Computed values

| compound | symmetry | case | theory | DOS near EF (about ±0.4 eV) [states/eV per atom] |
|---|---|---|---|---|
| Ta3Si5C8 | Pm | - | r²SCAN+SOC | 0.311 |
| Y6Ge2SbSe3 | P-1 | - | GGA-PBEsol | 0.244 |
| La2Au3Cu | Pmm2 | neutral copper on the gold site (next to 3 Au), 24-atom cell | optB88-vdW | 0.703 |
| Ca2PtAu | P4/mmm | substitutional copper impurity at the gold site, 1 in 8 | GGA-PBEsol | 0.428 |